Computed values

Formula  Space group  Case  Theory  γ_surf [J m-2]
VCo2NiSi2  P21/m  (010) surface, 3.5 Å film  MACE-MPA-0 (machine-learned potential)  2.07
orthorhombic intermetallic AuGa  No. 62  (100) face, film thickness 12.4 Å  DFT (PBE)  0.72